At the r2SCAN level, the V_N–C complex in Ta5N6 (P63/mcm, #193) (C coordinated by 5 Ta and 1 N, vacancy formation energy included, C referenced to diamond and removed N to elemental N) (remark: not checked against measurements; the real crystal is probably full of vacancies, unlike this ideal one) shows a heat of solution without zero-point correction of 1.02 eV.